Calculated properties

Rh2Al5 (P63/mmc), germanium-for-aluminum substitution (next to 6 Al and 6 Rh), 1 in 20 | DFT-PBEsol | mean density of states in a window of roughly ±0.4 eV centred on EF 0.232 states/eV per atom
PdBiSe (P3m1), neutral N interstitial, 27-atom cell | DFT (r2SCAN) | mean density of states in a window of roughly ±0.4 eV centred on EF 0.425 states/eV per atom
Ag2V3S6Te (P-62m) | v2-sregTM | mean density of states in a window of roughly ±0.4 eV centred on EF 0.442 states/eV per atom
TiNb2Si5Ge (C2) | optB88-vdW | mean density of states in a window of roughly ±0.4 eV centred on EF 0.298 states/eV per atom
Ba3Pt7Sn2 (C2/m) | TM | mean density of states in a window of roughly ±0.4 eV centred on EF 0.408 states/eV per atom
Rh2InP (Pmmn), neutral rhodium vacancy, 32-atom cell | DFT (r2SCAN) | mean density of states in a window of roughly ±0.4 eV centred on EF 0.337 states/eV per atom
Heusler ErCu2In, germanium-for-indium substitution, 1 in 8 | DFT-PBEsol | mean density of states in a window of roughly ±0.4 eV centred on EF 1.505 states/eV per atom | spin polarisation near the Fermi level -74.36 % | total spin magnetic moment of the cell 21.09 Bohr magnetons | maximum site-projected spin moment 2.603 Bohr magnetons
Mg6Pd5Sn (C2/m), neutral Pd vacancy (site 3 of 3), 24-atom cell | DFT (r2SCAN) | mean density of states in a window of roughly ±0.4 eV centred on EF 0.330 states/eV per atom
ScAg2In (Fm-3m), Au substituting for Ag, 1 in 16 | DFT (LDA) | mean density of states in a window of roughly ±0.4 eV centred on EF 0.404 states/eV per atom
Mo15Co (Pm-3m) | DFT (r2SCAN) | mean density of states in a window of roughly ±0.4 eV centred on EF 0.675 states/eV per atom | spin polarisation near the Fermi level 6.35 % | maximum site-projected spin moment 1.893 Bohr magnetons
Pt3Ge2 (Cmcm), tin-for-germanium substitution (7-fold site), 1 in 12 | r²SCAN+SOC | mean density of states in a window of roughly ±0.4 eV centred on EF 0.382 states/eV per atom
Zr2Ti2CrN5 (R3m), neutral zirconium on the chromium site, 40-atom cell | r²SCAN+rVV10 | mean density of states in a window of roughly ±0.4 eV centred on EF 0.319 states/eV per atom | spin polarisation near the Fermi level -4.62 % | maximum site-projected spin moment 2.392 Bohr magnetons
Ge7SiC4 (P3m1), neutral carbon vacancy (site 4 of 4), 36-atom cell | DFT-PBEsol | mean density of states in a window of roughly ±0.4 eV centred on EF 0.230 states/eV per atom
cubic Laves phase LaAl2 (Fd-3m), neutral lanthanum vacancy, 24-atom cell | BEEF-vdW | mean density of states in a window of roughly ±0.4 eV centred on EF 0.578 states/eV per atom
L10 AuCu | DFT-PBEsol | mean density of states in a window of roughly ±0.4 eV centred on EF 0.280 states/eV per atom
Ca4Ir (Pm-3m), neutral Ca vacancy (2-fold site), 40-atom cell | hybrid DFT (HSE06) | mean density of states in a window of roughly ±0.4 eV centred on EF 0.506 states/eV per atom
Cu7Ge (Fm-3m), bismuth-for-germanium substitution, 1 in 4 | DFT (r2SCAN) (remark: doubtful) | mean density of states in a window of roughly ±0.4 eV centred on EF 0.305 states/eV per atom
Ca6IrAg5 (C2/m) | DFT-PBEsol | mean density of states in a window of roughly ±0.4 eV centred on EF 0.559 states/eV per atom
AgInSe2 (R-3m), cadmium-for-indium substitution, 1 in 7 | OFR2 | mean density of states in a window of roughly ±0.4 eV centred on EF 0.380 states/eV per atom
NbRuNiAl (I-4m2), iridium-for-ruthenium substitution, 1 in 8 | DFT (LDA) | mean density of states in a window of roughly ±0.4 eV centred on EF 0.694 states/eV per atom
AuInSn (P63mc) | r²SCAN+SOC | mean density of states in a window of roughly ±0.4 eV centred on EF 0.393 states/eV per atom
Rh4Ge3Si (Pm) | DFT-PBEsol | mean density of states in a window of roughly ±0.4 eV centred on EF 0.424 states/eV per atom
Ni3AuSb8 (R-3) | DFT-PBEsol | mean density of states in a window of roughly ±0.4 eV centred on EF 0.373 states/eV per atom | modulus of rigidity (Hill average) 44.96 GPa | VRH-averaged elastic modulus E 117.2 GPa | stiffness matrix element C11 157.2 GPa | stiffness matrix element C12 65.48 GPa | stiffness matrix element C13 75.85 GPa
Mg2In3 (R-3m) | TM | mean density of states in a window of roughly ±0.4 eV centred on EF 0.371 states/eV per atom